Simulation summary

At the HSE06 level, Mg<sub>5</sub>OPb<sub>2</sub>Sr (space group Cm) shows a density of states within about 0.2 eV of the Fermi energy of 0.189 states/eV per atom.